Calculated properties

r2SCAN+U run on Mn3O10Ru2 in No. 136 finished: calculated band gap = 0.0 eV
r2SCAN+rVV10 run on ScPS4 in P-1 finished: calculated band gap = 2.4 eV
r2SCAN meta-GGA run on Cu2InLaO5 in No. 7 finished: calculated band gap = 1.3 eV
r2SCAN meta-GGA run on As8Ba11Fe6O38 in No. 5 finished: calculated band gap = 1.7 eV
r2SCAN+rVV10 run on AlCd4PTe4 in No. 4 finished: calculated band gap = 1.4 eV
r2SCAN meta-GGA run on cesium oxide (Cs2O) in No. 225 finished: calculated band gap = 2.0 eV; vs lab value: Cs2O (R-3m): band gap = 2.0 eV (n-type)
HSE06 hybrid DFT run on monoclinic germanium dioxide finished: calculated band gap = 4.2 eV; vs lab value: GeO2 (rutile, P42/mnm): band gap = 4.68 eV
r2SCAN meta-GGA run on Hf6V2Ge in P1 finished: calculated band gap = 0.0 eV
HSE06 hybrid DFT run on Fe2GeO5 in No. 55 finished: calculated band gap = 3.7 eV
HSE06 hybrid DFT run on GeO4Tc in No. 13 finished: calculated band gap = 2.8 eV
r2SCAN+U run on O2SrTi in No. 99 finished: calculated band gap = 0.0 eV
HSE06 hybrid DFT run on cubic lithium sulfide finished: calculated band gap = 4.3 eV
r2SCAN meta-GGA run on Ag4RuO5 in P-1, no spin finished: calculated band gap = 0.0 eV
DD-RSH-CAM with spin-orbit coupling run on Cd3Te4Tl2 in No. 115 finished: calculated band gap = 1.3 eV
HSE06 hybrid DFT run on BaClF5 in No. 11 finished: calculated band gap = 5.5 eV
r2SCAN+rVV10 run on Al3NTe3 in No. 20 finished: calculated band gap = 0.0 eV